Simulation summary

Within PBEsol, the band of the O-H stretch of OH bonded to Si and Zr (one mode per cell) at the reacting site before the step Zr-O-H* + HfCl4 → Zr-O-HfCl3* + HCl (earlier: ZrCl4 binds at O-H and loses Cl as HCl, then H2O replaces the grafted group's Cl with OH, releasing HCl (three times)) on α-cristobalite SiO2(101) with 4.9 single silanols per nm² (1.6 nm² cell) (remark: such values missed their lab check in r2SCAN+rVV10) is found to have a harmonic wavenumber of 3548 cm-1.